Computed values

amorphous InGaZnO4, O atom (bonded to 1 In, 1 Ga and 2 Zn; 3.81 Å from the defect) at interstitial H (charge -1; as a hydroxyl; nearest metals Zn at 2.5 Å, Ga at 2.6 Å, Ga at 2.6 Å, Zn at 2.7 Å and In at 3.0 Å)
functional: LAK on r²SCAN geometries
remark: such values missed their lab check; a learned potential made the glass; it may ionize in a larger cell; metals trap two of the electrons, and in HSE06 such forms are almost never as stable as charge +1; includes a lasting rearrangement of the glass
quadrupole coupling C_Q of ¹⁷O: 2.37 MHz

α-cristobalite SiO2(101) surface with a single-silanol density of 4.9 nm⁻², reaction O-H* + SiMe3(NC4H8) → O-SiMe3* + pyrrolidine (first ligand exchange), 1.63 nm² cell
functional: ωB97M-V//r²SCAN+rVV10 with a CCSD(T) cluster correction
remark: r2SCAN+rVV10 missed its lab check on barriers; a higher saddle may lie on the way; a lower path may exist
activation barrier (from the adsorbed state): 0.45 eV
transition-state energy (relative to the separated reactants): -0.59 eV